Simulation summary

r2SCAN+rVV10 predicts that orthorhombic Mo₂C (010) on hexagonal Ru (0001) has a work of separation of 5.04 J/m² and a shortest distance across of 2.06 Å.
r2SCAN+rVV10 gives L21 Co₂FeAl (100) on cubic SrTiO₃ (100), coincidence cell 2 a shortest distance across of 1.89 Å and an interface dipole of -0.268 eV.
r2SCAN+rVV10 predicts that cubic Laves phase YNi₂ (100) on α-Po (100) has a work of separation of 2.35 J/m², a shortest distance across of 2.52 Å and a contact potential of -1.82 eV.
r2SCAN with HSE06 band edges predicts that Dy deposited on CdTe (110) (remark: this method failed a lab check: a barrier's change between two contacts on one III–V crystal; this method failed a lab check: a barrier's change between two nitrides or other such compounds on Si or Ge; 4f levels left out) has an electron barrier of -0.123 eV and a hole barrier of 1.37 eV.
r2SCAN+rVV10 predicts that bcc Li (100) on cubic TiIr₃ (100) has a work of separation of 3.30 J/m², a shortest distance across of 2.55 Å and a contact potential of -2.08 eV.
r2SCAN+rVV10 with HSE06 band edges gives Ccce AuSn4(110) on F-43m BeTe(110) (remark: this method failed a lab check: a barrier's change between two metals on one substrate) an electron barrier of 1.53 eV and a hole barrier of 0.857 eV.
r2SCAN+rVV10 with HSE06 band edges predicts that cubic GaP (110) on a spinel MgSc₂S₄ (110) substrate has a valence offset (film less substrate) of 1.60 eV and a conduction offset (film less substrate) of 1.21 eV.
HSE06+SOC predicts that the AlₓGa₁₋ₓN (x = 0.4375)/InₓAl₁₋ₓN (x = 0.125) heterojunction, coherently strained to (0001)-oriented In₀.₁₂₅Al₀.₈₇₅N (remark: this method failed a lab check: barrier for holes) has a hole barrier from the first layer into the second of 0.153 eV.
r2SCAN+rVV10 with HSE06 band edges gives cubic InSb (110) on a cubic GaN (110) substrate a valence offset (film less substrate) of 1.82 eV and a conduction offset (film less substrate) of -1.09 eV.
r2SCAN+rVV10 with HSE06 band edges predicts that cubic RuS₂ (100) on a trigonal La₂O₂S (011̄1) substrate has a valence offset (film less substrate) of 0.514 eV and a conduction offset (film less substrate) of -1.82 eV.
r2SCAN+rVV10 with HSE06 band edges predicts that pyrochlore Gd₂Ti₂O₇ (100) on a trigonal CdAs₂O₆ (101̄0) substrate (remark: 4f levels left out) has a valence offset (film less substrate) of -0.337 eV and a conduction offset (film less substrate) of -0.0668 eV.
r2SCAN+rVV10 gives hexagonal Tm (0001) on tetragonal InGaAs₂ (100) [zincblende (110)] a shortest distance across of 2.71 Å and an interface dipole of -0.711 eV.